Fe4Co7Pt3 (P4mm), Mo(Fe) (site 3 of 4), x_Mo = 25% | HSE06 | N(E) within ~0.4 eV of EF: 0.332 states/eV per atom | spin polarization ratio near the Fermi energy: -21.74 % | total spin magnetic moment of the cell: 25.3 μ_B | largest on-site spin moment: 3.348 μ_B
chalcopyrite CuInS2, Sr(In), 1 of 8 replaced | GGA-PBEsol | ΔE_sub: -1.55 eV